According to r2SCAN+rVV10, SbPSe3 (Pnma, no. 62) has an electron mass (along b) of 0.097 m_e, an electron mass (along a) of 0.14 m_e and an electron mass (along c) of 1.5 m_e.